ZnCo2O4 (Fd-3m) by r²SCAN, quasi-harmonic to first order -> αV/3 at 300 K (r2SCAN) 4.9 10⁻⁶/K, average linear thermal expansion coefficient from 300 to 1000 K calculated with r2SCAN 6.6 10⁻⁶/K, r2SCAN-calculated mean Grüneisen constant at 300 K 1.08, αV BT (300 K, r²SCAN) 3.29 MPa/K